Compound; Case; Method; H–S bond length at the defect (64-site supercell, single k-point) [angstrom]; Average distance between the defect Na and its 3 neighbouring S atoms in a supercell of 64 lattice sites sampled at a single k-point [angstrom]
zinc-blende ZnS; sodium-on-zinc substitution neighboring a hydrogen interstitial defect, defect charge 0, point group C3v; HSE06 at r2SCAN's lattice; 1.346; 2.517